First-principles data

Nb1 O7 Y3 (space group Cmcm, no. 63) by PBEsol -> heat of formation -3.41 eV/atom
Cs1 H1 Mo1 O9 P2 (space group P21/c, no. 14) by r2SCAN -> heat of formation -2.20 eV/atom
Mg1 Ni1 Pd1 Si2 Sr1 (space group P2/m, no. 10) by MS-PBEl (remark: doubtful: it includes the strain energy of another functional's geometry) -> heat of formation -0.53 eV/atom
Cu15 Pt1 (space group P-6m2, no. 187) by r2SCAN+SOC -> heat of formation -0.02 eV/atom
As1 C2 Cd1 Hf4 (space group P-6m2, no. 187) by SevenNet-0 (machine-learned potential) -> heat of formation -0.83 eV/atom
Ag2 Ba1 Se2 Si1 Te2 (space group Fmm2, no. 42) by PBEsol -> heat of formation -0.62 eV/atom
O6 Sn1 Sr2 Zr1 (space group Fm-3m, no. 225) by MACE-MPA-0 (machine-learned potential) -> heat of formation -2.87 eV/atom
Co6 Fe1 Pd1 (space group Cmmm, no. 65) by AM05 (remark: doubtful: it includes the strain energy of another functional's geometry) -> heat of formation 0.06 eV/atom
ordered Sc0.5Ga0.5N (space group Cm, no. 8) by MACE-MPA-0 (machine-learned potential) (remark: doubtful: it relaxed to a cell whose proportions differ from the given one's by over 8%) -> heat of formation -0.97 eV/atom
Ta3WTi2C6 (space group P-3m1) by MS1 (remark: doubtful: it includes the strain energy of another functional's geometry) -> heat of formation -0.53 eV/atom
Cd1 Cu2 Ge1 S4 (space group P1, no. 1) by HSE06 -> heat of formation -0.51 eV/atom
In3 Ni5 (space group Cmmm, no. 65) by PBEsol -> heat of formation -0.09 eV/atom
TaCr2B4 (space group Immm) by MACE-MPA-0 (machine-learned potential) -> heat of formation -0.57 eV/atom
Sc2InSe (space group R3m) by HSE06 (remark: doubtful: it includes the strain energy of another functional's geometry) -> heat of formation -1.07 eV/atom
In2SnGeGa2S6 (space group Amm2) by PBEsol -> heat of formation -0.40 eV/atom
In1 La3 N2 (space group P63/mmc, no. 194) by PBEsol -> heat of formation -1.09 eV/atom